Within RPBE, V_O near the a-SiO2/β-Ga2O3(-201) interface (1.7 Å into the β-Ga2O3 from interface 1, total charge 0, reaction: the O vacancy + H2 → 2 H on its cations) (remark: one path at one site in one model; not checked against measurements) is found to have an energy of the transition state with respect to the neutral site plus free H2 of 2.66 eV and a ΔE_FS vs. neutral site + H2(g) of 1.02 eV.
Within hybrid DFT (HSE06), a regular Hf-O bond near the interface of monoclinic HfO2(001) on amorphous SiO2 (0.1 Å into the monoclinic HfO2 from interface 2, total charge 0, reaction: among the atoms of Hf-O + H2, a step that breaks Si-O and H-H and forms Si-H, Si-O and O-H) (remark: one path at one site in one model; a more direct path may be much lower; not checked against measurements) is found to have an energy of the transition state with respect to the neutral site plus free H2 of 2.23 eV.
an O vacancy near the interface of SiO2 on relaxed Si0.25Ge0.75(001) (0.1 Å into the Si0.25Ge0.75 from interface 1, total charge 0, reaction: Si-Si + H2 → Si-H + H-Si) was studied in hybrid DFT (HSE06) (remark: one path at one site in one model; may include a change elsewhere in the stack; not checked against measurements), where its energy of the transition state with respect to the neutral site plus free H2 equals 2.39 eV and its ΔE_FS vs. neutral site + H2(g) equals 0.30 eV.
a-ZrO2/a-Al2O3 interface with a nearby oxygen vacancy (5.4 Å into the amorphous ZrO2 from interface 1, total charge 0, reaction: the O vacancy + H2 → 2 H on its cations) was studied in RPBE (remark: one path at one site in one model; the H2 is bound to the site; a doubtful saddle; no saddle lies above both ends; more than one step, with one saddle converged; not checked against measurements), where its energy of the transition state with respect to the neutral site plus free H2 equals 0.42 eV.
Within hybrid DFT (HSE06), a vacant O site near the interface of SiO2 on the (001) surface of Si0.5Ge0.5 strained to Si (5.7 Å into the amorphous SiO2 from interface 1, total charge 0, reaction: Si-Si + H2 → Si-H + H-Si) (remark: one path at one site in one model; not checked against measurements) is found to have an energy of the transition state with respect to the neutral site plus free H2 of 2.35 eV and a ΔE_FS vs. neutral site + H2(g) of -1.18 eV.